Simulation summary

At the r2SCAN meta-GGA level, tetragonal Au4 Y1 Zn2 (I4/mmm) (remark: metallic, and in good metals electrons carry most of the heat) shows a bulk over shear modulus of 5.01, a longitudinal sound speed of 3.45 km/s, a transverse sound speed of 1.37 km/s, a mean sound speed of 1.55 km/s, a Debye temperature of 176 K and a minimum lattice thermal conductivity of 0.50 W/(m K). According to r2SCAN+rVV10, orthorhombic Ca1 Rh1 Sr2 (Cmcm) has a mean Bader charge (Sr) of 1.02 e, a mean Bader charge (Ca) of 0.69 e and a mean Bader charge (Rh) of -2.72 e.